{"compound": "Rb₃NaMg₄F₁₂", "space_group": "Im3̄m, cubic", "system": "neutral Cuᵢ center, 40-atom supercell, referenced to the pure elements", "method": "GGA-PBE", "formation energy [eV]": 4.94}
{"compound": "zincblende zinc telluride", "experiment": "band gap 2.26 eV (bulk)", "method": "PW91", "theoretical widest gap near the Fermi level [eV]": 1.085, "theoretical gap between filled and empty levels [eV]": 1.085}
{"compound": "InGaAl2O6", "space_group": "R3", "method": "MACE-MPA-0 (machine-learned potential)", "volume [Å³/atom]": 10.1}
{"compound": "beta-germanium nitride", "space_group": "P6₃/m, hexagonal", "method": "PET-MAD-S 1.6 (machine-learned potential)", "volume [Å³/atom]": 12.3}
{"compound": "ZrTiFe₂H₂", "space_group": "Amm2, orthorhombic", "system": "(010)-oriented surface, 6.0 Å thin film", "method": "GGA-PBE", "distance between the film's outermost nuclei [Å]": 4.911, "shortest distance between two atoms [Å]": 1.605}
{"compound": "GeSi₂N₄", "space_group": "P2₁/m, monoclinic", "method": "PET-MAD-S 1.6 (machine-learned potential)", "formation energy [eV/atom]": -0.93}
{"compound": "In2S3", "space_group": "R-3c", "system": "(0001) surface, 5.9 Å film", "experiment": "bulk In2S3 (β, I41/amd): band gap 2.0 eV", "method": "PBE+D3(BJ)", "theoretical band gap [eV]": 1.39}
{"compound": "lithium bismuthate", "space_group": "R3̄, rhombohedral", "system": "neutral V_Bi center, 40-site supercell", "method": "AM05", "theoretical gap between filled and empty levels [eV]": 0.102}
{"compound": "tetragonal zinc fluoride", "experiment": "a = 4.72, c = 3.14 Å (rutile)", "method": "r²SCAN", "lattice constant a [Å]": 4.703, "lattice constant c [Å]": 3.127}
{"compound": "PtSeTe", "space_group": "P3m1, trigonal", "system": "(112̄0)-oriented surface, 3.9 Å thin film", "method": "GGA-PBE", "ionization energy [eV]": 4.12}
{"compound": "Fe2P-type dicobalt phosphide", "method": "LDA (VWN)", "net magnetic moment [μB/atom]": 0.32}
{"compound": "MgLaGa", "space_group": "P31m, trigonal", "system": "neutral Mg_La center, 27-atom supercell, referenced to the pure elements", "method": "PET-OMat-S (machine-learned potential)", "formation energy [eV]": 1.12}
{"compound": "LiMgN", "space_group": "Pnma", "system": "neutral N vacancy, 24-atom cell", "method": "PBEsol+D3(BJ)", "remark": "doubtful: the moment doesn't fit the electron count, so bands are partly filled on this k-mesh", "net spin moment of the cell [μB]": 0.750, "largest spin moment on one atom [μB]": 0.077}
{"compound": "cubic rhenium trioxide", "system": "N_O center, 1/24 substitution", "method": "GGA-PBE", "remark": "doubtful", "density of states within about 0.4 eV of the Fermi level [states/eV per atom]": 0.217}
{"compound": "monoclinic LiYO₂", "system": "(010)-oriented surface, 15.2 Å thin film", "method": "GGA-PBE", "electron affinity [eV]": 1.48}
{"compound": "HfTaSe₄", "space_group": "C2/m, monoclinic", "system": "2D form, 2L", "method": "r2SCAN+SOC", "work function [eV]": 4.90}